DFT results

r2SCAN meta-GGA predicts that an O atom (bonded to 2 In and 1 Ga; 3.44 Å from the defect) at interstitial H (charge +1; as a hydroxyl; nearest metals Zn at 2.2 Å, Ga at 2.4 Å, In at 2.7 Å, Ga at 2.8 Å and In at 2.9 Å) in InGaZnO4 in the amorphous state (remark: such values missed their lab check; a learned potential made the glass) has a ¹⁷O quadrupolar coupling constant C_Q of 5.89 MHz and a quadrupolar asymmetry of 0.48.
transition-state theory on ωB97M-V//r²SCAN+rVV10 predicts that the reaction O-[C4H12NSi]* + Ta(NMe2)5 → O-Ta(NMe2)4* + [C4H12NSi]NMe2 (Ta(NMe2)5 = pentakis(dimethylamido)tantalum) at a full inhibitor layer of bis(dimethylamino)dimethylsilane (bound by SiMe2(NMe2)2 + H* → SiC4H12N* + C2H7N; 2.1 per nm²) on non-crystalline SiO2 with 4.1 surface OH groups per square nanometer (10 Pa gas pressure, 1.45 nm² cell) (remark: not checked against measurements; a higher saddle may lie on the way; an unconfirmed saddle; one patch of a glass that a learned potential made; the slab has a lower form; with estimated vibrations) has a lg(k/s⁻¹) for the reaction starting from the adsorbed state, 250 °C of -21.5.